Li2CaZrS4 in P2/m | r2SCAN shifted to the HSE06 gap | theoretical energy difference ΔE (absorption onset minus band gap) 0.31 eV | optical absorption edge at 10 μm⁻¹ (direct transitions only) 3.29 eV | direct absorption coefficient at 589 nm 0.85 per μm | ideal solar cell efficiency for a 0.5 μm thick absorber with direct absorption only 16.9 %